A zinc-on-gallium antisite defect adjacent to indium-site hafnium (ZnGa–HfIn) in InGaZnO₄ (IGZO) [P2/m] (Ga and Zn ordered in rows, charge +1, spin 1/2, on the In site with 6 O at a mean 2.19 Å, about Cs symmetry, nucleus: O with 1 Ga at 1.94 Å and 2 Zn at 2.05 Å, with the most spin) was studied in PBEsol on HSE06 geometries (remark: not a gapped ground state in this method), where its isotropic ¹⁷O hyperfine coupling a equals -19.3 MHz, its axial ¹⁷O hyperfine coupling b (A∥ = a + 2b) equals -58.3 MHz, its quadrupole coupling eQVzz/h of ¹⁷O equals -3.33 MHz and its net spin on the atom (in its Voronoi cell) equals 0.424 electrons.
Within rev-vdW-DF2//r2SCAN+rVV10, the reaction OH(surface) + 1/2 Br2(g) → Br(surface) + 1/2 O2(g) + 1/2 H2(g) on hydroxylated bixbyite Y₂O₃(111) (3.1 bridging OH nm⁻²) after exchange of 2.1 OH nm⁻² for Br (surface area of 1.94 nm² per cell) (remark: not checked against measurements) is found to have a mean reaction energy (from zero up to this coverage) of 1.09 eV.
An O atom (bonded to 3 Ga at 1.85 to 1.87 Å) in amorphous In-Ga oxide (In:Ga = 1:5) (defect-free, quenched sample 5) was studied in HSE06 on r2SCAN geometries (remark: such values missed their lab check; a learned potential made the glass), where its quadrupole coupling C_Q of ¹⁷O equals 6.13 MHz.
Within HSE06 on r2SCAN geometries, an O atom (of a hydroxyl; neighbours Ga at 1.96 Å (which has 5 O), Zn at 2.11 Å (5 O); H at 0.981 Å; 0.98 Å from the defect) at interstitial H (charge -1; as a hydroxyl; nearest metals Ga at 2.5 Å, Zn at 2.7 Å, Ga at 2.8 Å, Zn at 2.9 Å and In at 2.9 Å) in amorphous phase of In-Ga-Zn-O with 1:3:6 cation stoichiometry (remark: such values missed their lab check; a learned potential made the glass; metals trap two of the electrons, and in HSE06 such forms are almost never as stable as charge +1; includes a lasting rearrangement of the glass) is found to have a quadrupole coupling C_Q of ¹⁷O of -4.94 MHz and a field-gradient asymmetry η of 0.66.
Zirconium-site scandium (ScZr) in monoclinic zirconia [P2₁/c] (charge 0, spin 1/2, about C1 symmetry, nucleus: O with 2 Zr at 2.17 to 2.26 Å and 1 Sc at 2.20 Å, with the most spin) was studied in DFT-HSE06 (remark: a lower, rearranged state exists), where its principal ¹⁷O hyperfine value (smallest in size) equals 79.6 MHz, its principal ¹⁷O hyperfine value (middle in size) equals 80.2 MHz, its principal ¹⁷O hyperfine value (largest in size) equals -291 MHz and its core-polarization part of the isotropic ¹⁷O hyperfine coupling equals 105 MHz.
the exit-channel complex of the protolysis RuHF₄(g) + H₂(g) → RuH₂F₃(g) + HF(g) (spin quartet) was studied in ωB97X-D3(BJ) (ωB97X-V for some structures), where its entropy at 298 K and 1 bar relative to the separated reactants equals -96.5 J/(mol K).
A hydrogen interstitial adjacent to boron-site magnesium (Hᵢ–Mg_{B}) in h-boron nitride [P6₃/mmc] (at the measured lattice, charge -1, spin 1/2, about Cs symmetry, nucleus: N with 3 B at 1.44 to 1.49 Å, 4.17 Å from the atom with the most spin, mean of 2 alike) was studied in r2SCAN on HSE06 geometries (remark: this charge is never the stable one; in a test radical the isotropic part was over 25% off the all-electron value), where its isotropic ¹⁴N hyperfine coupling a equals 0.79 MHz and its axial ¹⁴N hyperfine coupling b (A∥ = a + 2b) equals 0.16 MHz.
N,Cl-codoped monoclinic ZrO₂ (P21/c) with N on 3.12% and Cl on 3.12% of anion sites (fully relaxed Zr₃₂O₆₀N₂Cl₂ supercell) was studied in DFT-HSE06 (remark: not checked against measurements), where its mean optical permittivity equals 4.65.
Within rev-vdW-DF2 on r2SCAN+rVV10 geometries, the reaction Ge-Ge + H2 → Ge-H + H-Ge of one molecule with one Ge-Ge bond in amorphous GeSe (at one 2.55 Å bond picked as typical, with the attacked Ge bonded to 2 Se and 2 Ge, and the leaving Ge to 3 Se and 1 Ge at angles of 105°, 115° and 132° to the bond) (remark: not checked against measurements; a learned potential made the glass; includes a lasting rearrangement of the glass) is found to have an energy of the molecule beside the bond before it reacts (relative to the free gas and the empty glass) of 0.50 eV.
Within HSE06 on r2SCAN geometries, a Zn atom (bonded to 5 O at 1.94 to 2.21 Å) in indium zinc oxide (amorphous, 1 In per 5 Zn) (defect-free, melt-quenched sample 4) (remark: such values missed their lab check; a learned potential made the glass) is found to have a quadrupole coupling C_Q of ⁶⁷Zn of -19.2 MHz.
The band of the Mo-O stretch of O bonded to Mo (one mode per cell) at the reacting site after the step MoO2Cl2 → MoO2Cl* + Cl* on Ru(0001), with a quarter layer of O in hcp hollows (2×2) (in-plane cell area of 1.0 nm²) was studied in r2SCAN+rVV10 (remark: such values missed their lab check in r2SCAN+rVV10; the product may have lower forms), where its harmonic wavenumber equals 983 cm-1.
Within DFT-r2SCAN, Be on B's site next to interstitial H in cubic BAs [F-43m] (charge 0, Cs symmetry, local vibrational mode: the 2nd highest of 5, mainly a stretch of As-H) is found to have an isotope shift of the harmonic wavenumber (D in place of the defect's H) of -318.9 cm-1 and a harmonic H/D wavenumber ratio (D in place of the defect's H) of 1.349.
RhO(hfac)(ads) → Rh(hfac)(ads) + O(ads) on Rh(100) (hfac: hexafluoroacetylacetonate) was studied in harmonic transition-state theory on RPBE//rev-vdW-DF2, where its log10 of the forward rate constant in s⁻¹ (200 °C) equals 8.6, its log10 of the forward rate constant in s⁻¹ (300 °C) equals 9.5 and its log10 of the forward rate constant in s⁻¹ (400 °C) equals 10.0.
Within harmonic transition-state theory on optB88-vdW//rev-vdW-DF2, the reaction Al(CH3)(Cp)* → Al(CH3)* + (Cp)* on Al/Cu-terminated η2-CuAl(001) (axes b < c < a) (remark: the same calculation in rev-vdW-DF2 missed its lab check on barriers; the saddle has no imaginary mode on a rigid slab) is found to have a log10 of the forward rate constant in s⁻¹ (200 °C) of 12.1, a log10 of the forward rate constant in s⁻¹ (300 °C) of 12.3, a log10 of the forward rate constant in s⁻¹ (400 °C) of 12.4 and a log10 of the backward rate constant in s⁻¹ (300 °C, per site at unit coverages) of 8.0.
The reaction O-SiH3* + Me2NNH2 → O-SiH2(NHNMe2)* + H2 (co-reactant's ligand exchange; following O-H* + SiH3(NiPr2) → O-SiH3* + HNiPr2; the grafted Si is bonded to one O of the surface) on α-cristobalite SiO2(101) with 4.9 single silanols per nm² (1.63 nm² cell) was studied in r2SCAN+rVV10, where its lower bound on the transition state's imaginary frequency equals 685 cm-1.
Within r2SCAN on HSE06 geometries, gallium-site silver (AgGa) in GaN (gallium nitride) (charge -1, spin 1/2, about C3v symmetry, nucleus: Ga with 4 N at 1.88 to 1.96 Å, 3.87 Å from the atom with the most spin, mean of 6 alike) (remark: the isotropic part lacks core polarization; in a test radical the isotropic part was over 25% off the all-electron value) is found to have an isotropic ⁶⁹Ga hyperfine coupling a of -8.89 MHz and an axial ⁶⁹Ga hyperfine coupling b (A∥ = a + 2b) of 0.33 MHz.
a twofold-coordinated N with a dangling bond (bonded to two Si) near Si₃N₄/GaN interfaces on polar GaN faces (3.3 Å into the amorphous Si3N4 from interface 1, the Ga face, (0001), of GaN against Si3N4, total charge 0, reaction: N• + H2 → N-H + H) was studied in HISS + transition-state theory with a kT/h prefactor (remark: one path at one site in one model; not checked against measurements), where its log10 of the zero-point-corrected forward rate per second (at 125 °C) equals 9.7, its log10 of the zero-point-corrected forward rate per second (at 400 °C) equals 11.2, its log10 of the zero-point-corrected reverse rate per second (at 125 °C) equals 1.7 and its log10 of the zero-point-corrected reverse rate per second (at 400 °C) equals 6.5.
Within PBE0-D3(BJ) on r2SCAN+rVV10 geometries, the reaction Si-O + CH3OH → Si-OCH3 + H-O of one molecule with one Si-O bond in organosilicate glass (SiCOH) with one methyl group to each Si (modelled as Si22C22O33H66) (lowest found in a search over such bonds) (remark: the same calculation in r2SCAN+rVV10 missed its lab check on reaction energies; the glass is a bond-switching model) is found to have a reaction energy (from the free gas and the empty glass, negative if favourable) of -0.37 eV.
Within PBE0-D3(BJ) on r2SCAN+rVV10 geometries, the reaction S-S + HCl → S-Cl + H-S of one molecule with one S-S bond in GeS₂ in the amorphous state (at a single 2.05 Å bond chosen to give a low transition state, with the attacked S bonded to 1 S and 1 Ge and the departing S bonded to 1 S and 1 Ge at 100° to the bond) (remark: a learned potential made the glass; the highest of 2 saddles; the attacked bond doesn't fully break) is found to have a calculated gap of the cell at Γ (at the transition state) of 3.08 eV.
Within optB88-vdW//rev-vdW-DF2, CH₃NC(CH₂)N adsorbate on NiAl(100), Al-terminated (remark: the same calculation in rev-vdW-DF2 missed its lab check) is found to have a formation energy (against CH4(g), NH3(g) and H2(g)) of 0.67 eV.
An O atom (neighbours Ga at 1.86 Å (which has 4 O), Ga at 1.87 Å (4 O), In at 2.10 Å (4 O)) in indium gallium oxide (amorphous, 1 In per 2 Ga) (defect-free quenched configuration #7, spectral broadening 1 eV, measured ZnO peak used as the energy calibration standard) was studied in r2SCAN with half a core hole (remark: not checked against measurements; a learned potential made the glass), where its peak cross-section of the O K-edge absorption (1st of 3 peaks) equals 1.14 Mb, its peak cross-section of the O K-edge absorption (2nd of 3 peaks) equals 1.45 Mb and its peak cross-section of the O K-edge absorption (3rd of 3 peaks) equals 0.71 Mb.
A freestanding 1.83 nm thick membrane with (112) surface orientation, made of Pt₂Si (diplatinum silicide) [I4/mmm] (at 300 K, for charge transport in the [111̄] direction in a slab of 9 atomic planes) was studied in DFT-r2SCAN (remark: not checked against measurements), where its ballistic conductance per width equals 12.2 G₀/nm, its ballistic conductance per cross-sectional area equals 0.514 ×10¹⁵ S/m², its ratio to the bulk's ballistic conductance per area equals 0.639 and its ratio to the bulk's conductivity (at the same constant relaxation time) equals 0.433.
Ca on Al's site next to a vacancy of Al in wurtzite AlN [P63mc] (net spin 2 μB at charge +2 and 1 μB at charge +1) was studied in DD-r2SCAN + one-dimensional multiphonon theory with HSE06 coupling (remark: the same atoms are lower as another defect; such values missed their lab check badly, and real capture can be far faster), where its direct multiphonon capture cross-section at 300 K (hole capture at charge +1) equals 1.6e-18 cm².
Within B3LYP-D4/C-PCM, the second transition state in the aqueous cleavage of the Ge-O bond of Ge(OH)3-OSiH3 (a cluster model of SiGe's oxide) by acid hydrolysis with H3O⁺ (1 further explicit water, etchant at 1 mol/L, associative path; at this point: H transfer) is found to have a Ge-O distance (bond to the leaving group) of 1.903 Å and a magnitude of the imaginary frequency of 426 cm-1.
substitutional N on an O site near the amorphous Al₂O₃/amorphous In₃GaZn₂O₈ interface (d = 2.4 Å from interface 1 into a-In₃GaZn₂O₈, first shell 2 Ga / 1 Zn) was studied in DFT-HSE06 (remark: one site in one model; a metastable level; the glass itself may hold the carrier; includes a wider rearrangement of the stack; not converged with the cell's size; its depth differs with its charge; this method missed its lab check), where its transition level above valence band of amorphous In3GaZn2O8 (+5/+4) equals 2.03 eV, its transition level below conduction band of amorphous In3GaZn2O8 (+5/+4) equals 0.23 eV, its transition level above valence band of amorphous Al2O3 (+5/+4) equals 1.88 eV and its transition level below conduction band of amorphous Al2O3 (+5/+4) equals 3.56 eV.
H on tetragonal WSi₂(112), Si-terminated and precovered with 9.6 CO fragments/nm² (in-plane cell area 1.24 nm²) was studied in rev-vdW-DF2 (remark: the surface itself rearranges; the layer rearranges into a lower form than its reference; the search may have missed a lower arrangement of the layer; may include a further rebuilding of the surface; the layer is metastable), where its shortest bond from adsorbate H to surface Si equals 1.49 Å.
Within PBE0-D3(BJ)//ωB97X-D3(BJ), the complex of BCl(CH₃)₂ with Al(CH₃)₂Cl formed when BCl₂CH₃ and Al(CH₃)₃ exchange ligands in the gas phase (spin-zero state) (remark: not checked against measurements) is found to have an enthalpy at 298 K relative to the separated reactants of -156.0 kJ/mol.
Within transition-state theory on ωB97M-V//r2SCAN+rVV10, the ligand transfer F* + HBr → Br* + HF, which hands Br to a top Al atom (originally bonded to 4 F and 2 O) on AlOF (amorphous) (surface area of 1.39 nm² per cell) (remark: r2SCAN+rVV10 missed its lab check on barriers; a higher saddle may lie on the way; one site of one small amorphous model; the barrier may be largely the molecule's release from another site; the products lie above the transition state; the starting site has a lower form) is found to have a log10 of the rate of crossing the barrier in s⁻¹ (from the gas at 1 Torr, per free site, 150 °C) of -1.7, a log10 of the rate of crossing the barrier in s⁻¹ (from the gas at 1 Torr, per free site, 250 °C) of -1.0, a log10 of the rate of crossing the barrier in s⁻¹ (from the gas at 1 Torr, per free site, 350 °C) of -0.5, a log10 of the rate constant of crossing the barrier in s⁻¹ (from the adsorbed state, 150 °C) of 2.9, a log10 of the rate constant of crossing the barrier in s⁻¹ (from the adsorbed state, 250 °C) of 4.7 and a log10 of the rate constant of crossing the barrier in s⁻¹ (from the adsorbed state, 350 °C) of 5.9.
monatomic iodine adsorbed on the (100) facet of CoSi terminated by both Co and Si after uptake of 8.5 chlorine adatoms per square nanometer (in-plane cell area 1.17 nm²) was studied in rev-vdW-DF2 (remark: the surface itself rearranges; the layer rearranges into a higher form than its reference, and a lower one may exist), where its shortest bond from adsorbate I to surface Co equals 2.59 Å and its shortest bond from adsorbate I to surface Si equals 3.04 Å.
Si (silicon) [P6₃/mmc] (hexagonal-diamond structure, in shear on (0001) along [2-1-10], other stresses relaxed) was studied in DFT-r2SCAN, where its shortest Si-Si distance (among the unstrained crystal's neighbours, at the highest stress) equals 2.31 Å and its longest Si-Si distance (among the unstrained crystal's neighbours, at the highest stress) equals 2.41 Å.
Within HSE06 on r2SCAN geometries, cubic SrTiO₃ (Pm-3m) doped with Sb on 6.25% of the Ti sites (1.0×10²¹ cm⁻³) (non-SOC calculation, ordered array of neutral impurities, host at its undoped r2SCAN lattice constants) (remark: not checked against measurements; forms that distort the whole host were lower) is found to have a Fermi level above the conduction band edge (undoped host with as many electrons in jellium) of 0.178 eV.
Within ωB97X-D3(BJ), gaseous Ni(CH3S)Cp is found to have a dipole moment of 2.46 D.